First-principles data

compound  case  functional  remark  kinetic energy of the slab (at 1.2 fs) [eV]  kinetic energy of the slab (at 7.1 fs) [eV]  kinetic energy of the slab (at 13 fs) [eV]  kinetic energy of the slab (at 19 fs) [eV]  kinetic energy of the slab (at 25.3 fs) [eV]  kinetic energy of the slab (at 32.4 fs) [eV]
bare Si(100) p(2x2) slab with tilted dimers  one impact of a neutral 25 eV Ar atom, incident along the normal, aimed at a point 0.1 Å from the middle of the widest gap between the top atoms, on a line that passes 2.00 Å from Si 1.4 Å below the top and 0.10 Å from Si 2.7 Å below the top, slab at 0 K, depths below the host's highest atom, negative above it  r2SCAN molecular dynamics  one trajectory, not a mean  0.00  0.00  0.00  0.02  0.17  1.62